First-principles data

beta-Si3N4 (space group P63/m), Pd on Si's site, charge -3, spin 1/2, about C1 symmetry / DD-PBE0 on HSE06 geometries / sum of N atomic spin populations 0.28 electrons / sum of Pd atomic spin populations 0.66 electrons / sum of Si atomic spin populations 0.05 electrons
anatase TiO2 (space group No. 141), nitrogen-for-oxygen substitution next to a nitrogen-for-oxygen substitution (NO–NO), q = -1, S = 1/2, approximately C1 symmetry / r2SCAN on HSE06 geometries (remark: this charge is never the stable one) / sum of N atomic spin populations 0.86 electrons / sum of O atomic spin populations 0.17 electrons / sum of Ti atomic spin populations -0.04 electrons
monoclinic ZrO2 (space group No. 14), nitrogen-for-oxygen substitution next to a scandium-for-zirconium substitution (NO–ScZr), charge state -1, total spin 1/2, O site with CN = 4 (avg. O–Zr 2.21 Å), point group ≈ C1 / r2SCAN on HSE06 geometries (remark: this charge is never the stable one) / sum of N atomic spin populations 0.78 electrons / sum of O atomic spin populations 0.21 electrons / sum of Sc atomic spin populations 0.02 electrons / sum of Zr atomic spin populations -0.02 electrons